| Formula | Space group | Functional | Shear modulus [GPa] | Modulus of elasticity in tension [GPa] |
|---|---|---|---|---|
| MgPdTe | Pnma | r2SCAN | 21 | 57 |
| NiAs-type VP | - | PBEsol | 111 | 279 |
| GdAl2Ge2 | P-3m1 | r2SCAN | 40 | 101 |
| Sr2YCu3O7 | Pmmm | r²SCAN+rVV10 | 64 | 167 |